CrMoN2 (space group P3m1), P3m1 order with 19% unlike pairs | GGA-PBE (remark: doubtful) | energy relative to the P3m1 ordering with 12% unlike pairs: 8.282 meV atom⁻¹
trigonal ordered InTe0.25Se0.25S0.5 (space group P3m1, no. 156), P3m1 ordering, 25% unlike pairs | PBE+D3(BJ) | energy relative to the P3m1 ordering with 12% unlike pairs: 0.803 meV atom⁻¹